Crystal & Space group & Case & Functional & Remark & Result \\
\hline
N(CH₃)₂ adlayer/C49-TiSi₂(021) (Si-terminated, a < c < b) & - & lateral cell area: 1.36 nm² & RPBE//rev-vdW-DF2 & not checked against measurements & E_f/adsorbate (mean) at 5.2 per nm², gas references CH₄, NH₃ and H₂ 2.67 eV; E_f/adsorbate (mean) at 5.9 per nm², gas references CH₄, NH₃ and H₂ 3.00 eV \\
low-density amorphous structure of InGaZnO₄ at 5.24 grams per cubic centimetre & - & Ga atom (bonded to 5 O at 1.88 to 1.97 Å), quenched sample no. 8, free of defects & LAK on r2SCAN geometries & such values missed their lab check; a learned potential made the glass & ⁷¹Ga quadrupolar coupling constant C_Q 9.7 MHz \\
vanadium mononitride & P6̄m2, #187 & vacancy-mediated Ru diffusion, occupying the V lattice site, associated with a missing V atom & r²SCAN & - & Bader charge on Ru in the most stable configuration 0.92 e; local magnetic moment on Ru in the most stable configuration 0.04 μB; ΔV_rel (ground state) 0.1 Å³; minimum Ru-N distance in the ground state 2.06 Å \\
the gas-phase oxidative addition Rh(CH2CHCH2)(CO)2 + NH3 → RhH(CH2CHCH2)(NH2)(CO)2 & - & - & PW6B95-D3(BJ)//ωB97X-D3(BJ) & the same calculation in ωB97M-V missed its lab check on activation energies & ΔH‡(298 K) relative to separated reactants on the singlet surface 177.8 kJ/mol \\
gas-phase dissociative electron attachment e⁻ + Ti(NMe2)2 → Ti(NMe2) + NMe2⁻ & - & - & r2SCAN-D4//ωB97X-D3(BJ) & not checked against measurements; a ground state's spin is unsure & 0 K thermochemical limit for the reaction 3.08 eV \\
dissociative ionization of gaseous Ni(CO)₃(PF₃) by electron impact to give Ni(CO)₃ + PF₃⁺ + 2 e⁻ & - & - & r2SCAN-D4//ωB97X-D3(BJ) & not checked against measurements & 0 K thermochemical limit for the reaction 12.35 eV \\
amorphous In-Ga-Zn oxide (In:Ga:Zn = 1:3:2) & - & 14 O atoms (those within 4 Å of the defect) at an O vacancy (charge 0; the missing O was bonded to 1 In and 2 Ga; nearest metals Ga at 1.5 Å, Ga at 1.6 Å, In at 2.7 Å, Zn at 3.3 Å and In at 3.5 Å) & r²SCAN & not checked against measurements; a learned potential made the glass & average initial-state O 1s core-level binding energy shift relative to the same atoms in the defect-free structure -0.08 eV \\
polar orthorhombic (Pca21) Hf0.5Zr0.5O2 with Sr on 6.25% of the cation sites and compensating vacancies on 3.12% of the O sites & - & stress-free, one quasi-random Hf15Zr15Sr2O62 cell, uniform polarization reversal with the polar and spacer layers swapping roles & r²SCAN & not checked against measurements & polarization switching barrier 54.1 meV per formula unit; ΔE(reversed − initial), same dopant site occupancy 50.1 meV per formula unit; half of the polarisation reversal 2P_s along the c-axis 40.7 μC/cm² \\
etch reaction of SiH(SiH₃)₂-SiH₃ with NH₄⁺/F⁻ (silicon cluster model, Si-Si bond breaking, aqueous) & - & microsolvated by 3 additional H2O, c(preassociated etchant) = 1 mol/L, associative path & ωB97M-V/SMD//B3LYP-D4 & this method missed its lab check; the change with temperature is unreliable & Gibbs free energy barrier at 80 °C (largest rise from the reactants or any preceding minimum) 127.7 kJ/mol; log10 of the Eyring rate constant per bond (s⁻¹) at 80 °C and 1 M preassociated etchant -6.0 \\
CaCu₅ & P6/mmm, #191 & single-crystalline, specularity parameter p = 0, average over crystal orientations & PBEsol + a Boltzmann size-effect model & not checked against measurements; its bulk resistivity comes from a calculation that missed its lab check & ρ(295 K) of a square wire, w = h = 5 nm 25.6 μΩ-cm; ρ(295 K) of a square wire, w = h = 10 nm 15.5 μΩ-cm; ρ(295 K) of a square wire, w = h = 20 nm 10.4 μΩ-cm; ρ(295 K) of a square wire, w = h = 50 nm 7.26 μΩ-cm \\
Ge-doped InGaZnO₄ (R3m, 11.1% of Zn sites substituted, 1.4×10²¹ cm⁻³) & - & non-SOC calculation, crystal with distinct Ga and Zn layers, ordered array of charge-neutral dopants, undoped lattice constants from r2SCAN & HSE06 on r2SCAN geometries & not checked against measurements & impurity scattering potential for electrons (rms matrix element times cell volume) at q = 0.73 Å⁻¹ and 1.51 eV from the conduction band edge 81 eV Å³ \\
clean (110) surface of molybdenum & - & C atom (bonded to 2 H and 2 C, and to Mo of the surface) of intact adsorbed butanal, θ = 0.89 nm⁻² & r2SCAN on r2SCAN+rVV10 geometries & - & ground-state Bader charge of C -0.06 e; final-state Bader charge of C, including the core-hole charge -1.08 e; core-hole-induced increase in the adsorbate's Bader electron count (overestimates CT) 0.56 \\
Mg and Ge co-doped wurtzite GaN (12.5% and 12.5% of cation sites, respectively) & - & 0 GPa, Ga₃₆Mg₆Ge₆N₄₈ quasirandom supercell, single configuration & LDA & not checked against measurements & ε⊥^S (static, E ⊥ c) 9.90; static dielectric constant along c at fixed strain 10.93 \\
α-cristobalite SiO2(101) with 4.9 single silanols per nm² & - & ordered monolayer of the silanetriol C11H26O3Si (O-H* + R-Si(OH)3 → O-Si(OH)2R* + H2O, R = undecyl), 4.9 molecules per nm², 2 per cell & optB88-vdW on rev-vdW-DF2 geometries & this kind of calculation missed its lab check; such changes were mostly too negative; the silanes aren't cross-linked & ΔWF upon coating (vacuum-level offset, band bending not included) -0.11 eV \\
bare RuAl(110) & - & C atom (bonded to H and 2 C, and to 2 Ru of the surface; one of 2 alike) of intact adsorbed MgCp2, coverage 1.00 per nm² & RPBE ΔSCF on r2SCAN+rVV10 geometries & not checked against measurements; partly dissociated, with a bond stretched by over 18%; at best metastable, as a reacted form is lower & core-level C 1s binding-energy shift (relative to C bonded to H, 2 C and Mg in gaseous MgCp2, after adding the adsorbate-free surface's work function) -0.67 eV \\
gaseous Rh(EtCp) & - & name: (ethylcyclopentadienyl)rhodium & ωB97M-V//ωB97X-D3(BJ) & not checked against measurements & ionization energy without geometry relaxation 6.46 eV; adiabatic ionization energy (AIE) 6.28 eV; vertical electron affinity (VEA) 0.44 eV; electron affinity (adiabatic) 0.52 eV; vertical detachment energy of the anion 0.53 eV \\